DFT results

Compound; Case; Functional; Remark; Result
As in place of N at the 180° domain wall on (10-10) in wurtzite GaN; the zigzag inversion boundary IDB*, charge 0, one defect per 99 Å² of wall; r2SCAN on r2SCAN+rVV10 geometries; not checked against measurements; "energy of attraction between the defect and the domain wall (negative if they repel) 0.024 eV; absolute energy difference between the two domains 0.000 eV"
Sc in place of Al at the 180° domain wall on (10-10) in wurtzite AlN; the zigzag inversion boundary IDB*, charge 0, one defect per 185 Å² of wall; r2SCAN on r2SCAN+rVV10 geometries; not checked against measurements; "energy of attraction between the defect and the domain wall (negative if they repel) 0.080 eV; absolute energy difference between the two domains 0.000 eV"
V_N at a (10-10) 180° domain wall in wurtzite AlN; +4% in-plane (0001) biaxial strain, zigzag inversion domain wall IDB*, charge +1, wall coverage of one defect per 94 Å²; r2SCAN on r2SCAN+rVV10 geometries; "not checked against measurements; uncorrected for its images' field, which can attract the wall"; "energy of attraction between the defect and the domain wall (negative if they repel) 0.156 eV; absolute energy difference between the two domains 0.000 eV"
Al in place of Hf paired with a vacancy of O at the 180° domain wall on (100) in polar orthorhombic (Pca21) HfO2; with the tetragonal pattern kept and the polar layers in register, charge +1, defect at (0, 0, 0) and (0.25, -0.25, -0.25) of the non-polar parent's cell, 3-fold O site, one defect per 51 Å² of wall; LDA on r2SCAN+rVV10 geometries; "not checked against measurements; the wall slides freely from some places; the fixed cell favours places midway through a step; the wall is held partway through a step, so it depends on the defects' spacing; uncorrected for its images' field, which can attract the wall"; energy of attraction between the defect and the domain wall (negative if they repel) 0.385 eV
W substituting for Hf at the 180° domain wall on (010) in ferroelectric orthorhombic (Pca2_1) HfO2; tetragonal motif maintained across the boundary, polar layers not offset, defect with charge +2 at (0, 0, 0) in the paraelectric parent cell, 53 Å² of boundary per defect; HSE06 on r2SCAN+rVV10 geometries; "not checked against measurements; uncorrected for its images' field, which can attract the wall"; "energy of attraction between the defect and the domain wall (negative if they repel) 0.712 eV; absolute energy difference between the two domains 0.001 eV"
co-substituted B/Sc pair on two Ga sites at the 180° ferroelectric domain wall parallel to (10-10) in wurtzite GaN; zigzag IDB* with a defect of charge 0 per 99 Å² of wall, located at (0.333, 0.667, 0) and (-0.667, -0.333, 0) in non-polar parent coordinates; r2SCAN+rVV10; not checked against measurements; "energy of attraction between the defect and the domain wall (negative if they repel) 0.258 eV; absolute energy difference between the two domains 0.000 eV"
Si-for-Al substitution at the (11-20) 180° domain wall of wurtzite-structure AlN; armchair-type inversion boundary, defect charge +1, wall area per defect 107 Å²; HSE06 on r2SCAN+rVV10 geometries; "not checked against measurements; uncorrected for its images' field, which can attract the wall"; "energy of attraction between the defect and the domain wall (negative if they repel) 0.038 eV; absolute energy difference between the two domains 0.000 eV"
Zr-for-Al substitution at the (10-10) 180° domain wall of wurtzite-structure AlN; IDB* zigzag inversion boundary, net charge +1 on the defect, defect density on the wall 1 per 185 Å²; r2SCAN on r2SCAN+rVV10 geometries; "not checked against measurements; uncorrected for its images' field, which can attract the wall"; "energy of attraction between the defect and the domain wall (negative if they repel) 0.030 eV; absolute energy difference between the two domains 0.000 eV"
Er in place of Hf at the 180° domain wall on (010) in polar orthorhombic (Pca21) Hf0.5Zr0.5O2; with the tetragonal pattern reversed and the polar layers in register, which is locally Pbca, cations ordered in planes that alternate along c, charge -1, defect at (0, 0, 0) of the non-polar parent's cell, one defect per 53 Å² of wall; r2SCAN on r2SCAN+rVV10 geometries; "not checked against measurements; uncorrected for its images' field, which can attract the wall"; "energy of attraction between the defect and the domain wall (negative if they repel) 0.044 eV; absolute energy difference between the two domains 0.001 eV"
calcium substituting for lead at the 180-degree domain wall on (100) in tetragonal PbTiO3; a and b fixed to the SrTiO3 lattice, q = 0, defect site (0, 0, 0) in the paraelectric reference cell, 65 Å² of wall per defect; r2SCAN on r2SCAN+rVV10 geometries; not checked against measurements; "energy of attraction between the defect and the domain wall (negative if they repel) -0.002 eV; absolute energy difference between the two domains 0.001 eV"
Y substituting for Hf paired with an O vacancy at the 180° domain wall on (100) in polar orthorhombic (Pca2₁) HfO2; with the tetragonal pattern reversed and the polar layers in register, charge +1, defect at (0, 0, 0) and (0.25, -0.25, -0.25) of the non-polar parent's cell, 3-fold O site, one defect per 51 Å² of wall; r2SCAN on r2SCAN+rVV10 geometries; "not checked against measurements; the defect changes its form as the wall passes; a layer can be half reversed, so the wall's places are only nominal; the wall slides freely from some places; the wall is held partway through a step, so it depends on the defects' spacing; uncorrected for its images' field, which can attract the wall"; energy of attraction between the defect and the domain wall (negative if they repel) 1.008 eV
N substituting for O at the 180° domain wall on (010) in ferroelectric orthorhombic (Pca2_1) Hf0.5Zr0.5O2; with the tetragonal pattern reversed and the polar layers in register, which is locally Pbca, cations ordered in planes that alternate along c, at +1% biaxial strain across the polar axis, charge -1, defect at (0.25, 0.75, 0.25) of the non-polar parent's cell, 3-fold O site, one defect per 53 Å² of wall; r2SCAN+rVV10; "not checked against measurements; uncorrected for its images' field, which can attract the wall"; "energy of attraction between the defect and the domain wall (negative if they repel) 0.057 eV; absolute energy difference between the two domains 0.000 eV"